Computed values

We ran HSE06 hybrid DFT on Pr3Si2S8I [C2/c, No. 15] and found that its ion-clamped dielectric constant is 5.58, its refr. index is 2.36, its Δn is 0.036, its reflectivity below the band gap is 0.164 and its optical polarizability is 49.6 Å³ per formula unit.
We ran r2SCAN meta-GGA on Ni 2p core electrons in L10 NiCu (reference: NiAl, in space group 221) and found that its binding energy relative to the Fermi level is 851.71 eV, its shift in binding energy is -1.09 eV, its initial-state CLS is -0.62 eV and its core-hole screening contribution to the binding energy shift is -0.47 eV.
When Cu3CrS4 [P-43m, No. 215] (at a temperature of 600 K) is calculated with r2SCAN meta-GGA (remark: metallic, and in good metals electrons carry most of the heat; the lattice part leaves out scattering by electrons, so may be too high), the lattice heat conductivity is 3.7 W/(m·K), the isotopically pure lattice thermal conductivity is 3.7 W/(m·K), the lattice thermal conductivity at a grain size of 100 nm is 2.0 W/(m·K), the lattice heat diffusivity is 1.8 mm²/s, the heat capacity at constant volume (Cv) is 2.06 MJ/(m³ K) and the heat-capacity-weighted anharmonic linewidth (% of frequency) is 4.2.
When rock-salt BaO [Fm-3m, No. 225] is calculated with r2SCAN meta-GGA, the specific heat capacity at 300 K is 0.314 J g⁻¹ K⁻¹.